Calculated properties

alpha-quartz SiO2 (P3221), nitrogen–hydrogen defect pair (N(O)–H(i)), charge -1, spin 1/2, about C1 symmetry, nucleus: O with 2 Si at 1.59 to 1.66 Å, 2.58 Å from the atom with the most spin by r2SCAN on HSE06 geometries (remark: this charge is never the stable one; in a test radical the isotropic part was over 25% off the all-electron value) -> isotropic ¹⁷O HFCC -145 MHz, oxygen-17 anisotropic hyperfine constant b, defined by A∥ = a + 2b -5.44 MHz